First-principles data

[MACE-MPA-0 (machine-learned potential)] ScNbZr2Ti4As4 in No. 38: VRH shear modulus G = 70.81 GPa, Young's modulus E in the Hill approximation = 183.5 GPa, Poisson's ratio from the Hill-averaged bulk and shear moduli = 0.296, longitudinal sound speed in the polycrystalline material = 6.115 km/s, polycrystalline transverse sound velocity = 3.292 km/s, elastic Debye temperature θD = 424.0 K
[PET-MAD-S 1.6 (machine-learned potential)] NbNO5 in P4/nmm: VRH shear modulus G = 78.84 GPa, Young's modulus E in the Hill approximation = 199.3 GPa, elastic stiffness c11 = 395.6 GPa, elastic stiffness c12 = 85.54 GPa, elastic stiffness c13 = 49.34 GPa, elastic stiffness c33 = 192.9 GPa
[PET-OMat-S (machine-learned potential)] TaVPd4Ni2 in C222: VRH shear modulus G = 73.21 GPa, Young's modulus E in the Hill approximation = 194.8 GPa, Poisson's ratio from the Hill-averaged bulk and shear moduli = 0.330, longitudinal sound speed in the polycrystalline material = 5.036 km/s, polycrystalline transverse sound velocity = 2.534 km/s, elastic Debye temperature θD = 350.1 K
[MACE-MPA-0 (machine-learned potential)] Re2Ir3Zn in No. 123: VRH shear modulus G = 155.9 GPa, Young's modulus E in the Hill approximation = 394.4 GPa, elastic stiffness c11 = 600.9 GPa, elastic stiffness c12 = 122.4 GPa, elastic stiffness c13 = 191.6 GPa, elastic stiffness c33 = 352.6 GPa
[PET-OMat-S (machine-learned potential)] CeS in Fm-3m: VRH shear modulus G = 40.87 GPa, Young's modulus E in the Hill approximation = 103.4 GPa, elastic stiffness c11 = 205.9 GPa, elastic stiffness c12 = 6.95 GPa, elastic stiffness c44 = 20.29 GPa, Poisson's ratio from the Hill-averaged bulk and shear moduli = 0.265
[rev-vdW-DF2] Sr2TeCl2 in No. 166, in the unit cell of Sr2TeBr2: VRH shear modulus G = 5.25 GPa, Young's modulus E in the Hill approximation = 12.22 GPa, elastic stiffness c11 = 39.40 GPa, elastic stiffness c12 = 8.06 GPa, elastic stiffness c13 = -0.12 GPa
[PET-OMat-S (machine-learned potential)] SrGeSe2 in No. 26: VRH shear modulus G = 20.81 GPa, Young's modulus E in the Hill approximation = 51.87 GPa, frequency of the highest optical mode at Γ in the computed cell = 244.5 cm⁻¹, Poisson's ratio from the Hill-averaged bulk and shear moduli = 0.246, longitudinal sound speed in the polycrystalline material = 3.553 km/s, polycrystalline transverse sound velocity = 2.061 km/s
[PBEsol] SrV2MoO8 in No. 12 (remark: doubtful: it relaxed to a cell whose proportions differ from the given one's by over 8%): VRH shear modulus G = 26.13 GPa, Young's modulus E in the Hill approximation = 70.03 GPa, elastic stiffness c11 = 126.8 GPa, elastic stiffness c12 = 75.92 GPa, elastic stiffness c13 = 39.75 GPa, elastic stiffness c33 = 105.5 GPa